Computed values

Q: What does rMS-RPBEl give for Pt substituting for Ru in VRuCoSi3 in R3m (1 in 4)?
A: The DOS within ~0.4 eV of EF is 0.593 states/eV per atom.

Q: What does GFN1-xTB (tight binding) give for N substituting for C (N_C) (next to 1 Si) in SnSi₄C₃Ge₂ in P3m1, #156 (substituted fraction x = 1/9)?
A: The DOS within ~0.4 eV of EF is 0.163 states/eV per atom.

Q: What does DFT-PBEsol give for Re substituting for Ag in chalcopyrite AgGaSe2 in I-42d (25% Re)?
A: The theoretical ε(lowest unoccupied) − ε(highest occupied) is 0.000 eV.

Q: What does r²SCAN+SOC give for A15 V₃Pd?
A: The DOS within ~0.4 eV of EF is 1.269 states/eV per atom.

Task: estimate the DFT (LDA) result for a neutral vacant As site (Va_As) (site 1 of 3) in Ga₇As₅Sb₂ in Imm2, #44 (cell size N_atoms = 28).
Answer: theoretical ε(lowest unoccupied) − ε(highest occupied) 0.000 eV

Task: estimate the DFT-PBEsol result for LaCrF₆ in Fm3̄m, #225 (remark: doubtful).
Answer: effective mass of electrons 1.76 mₑ

Q: What does DFT (r2SCAN) give for a neutral vacant Zn site (Va_Zn) in Zn₃Al₂Te₆ in R3, #146 (pure-element reservoirs, 33-atom supercell)?
A: The defect formation enthalpy ΔHf is 1.88 eV.

Q: What does r²SCAN+SOC give for PtPd₁₂Bi₃ in P4/mmm, #123?
A: The DOS within ~0.4 eV of EF is 0.683 states/eV per atom.

Task: estimate the DFT (r2SCAN) result for TaTi2Mo5 in P42/mmc.
Answer: mass per unit volume 9.902 g cm⁻³, mean NN distance 2.737 Å, lattice parameter a 6.326 Å, c-axis length 6.339 Å and average distance d_avg from Ti to the 8 nearest atoms 2.737 Å

Task: estimate the r²SCAN+SOC result for TaV4Mo5 in P4/mmm.
Answer: DOS within ~0.2 eV of EF 0.753 states/eV per atom

Task: estimate the r²SCAN+rVV10 result for a neutral C interstitial in TiCoAl4 in Amm2 (36-atom cell, from the pure elements).
Answer: defect formation enthalpy ΔHf 1.15 eV

Q: What does HISS+SOC give for Na₂Li₂PbSb₂ in R3̄m, #166?
A: The theoretical minimum direct energy gap is 1.079 eV and the hole effective mass (harmonic mean over directions) is 0.463 mₑ.